Within r2SCAN, hexagonal InSc$_{2}$C in P6$_{3}$/mmc is found to have a net magnetic moment of 0.00 μB/atom.

Within r2SCAN+rVV10, the (01-12) surface of Cu2MoBr6 in R-3 (remark: perhaps lowered by a distortion) is found to have a surface energy of 0.16 J/m2.